Calculated properties

Co2 Ti1 (Fd$\bar{3}$m), on the lattice of ZrCo2 | GGA-PBEsol | net magnetic moment 0.4 μB/atom
Pt2 S2 Se1 Te1 (P3m1) | PBE+D3(BJ) | formation energy 0.0 eV/atom
Pd1 Pt2 (P6$_{3}$/mmc) | SevenNet-l3i5 (machine-learned potential) | formation energy 0.1 eV/atom
PbSi3O8 (C2) | SevenNet-0 (machine-learned potential) | formation energy -2.2 eV/atom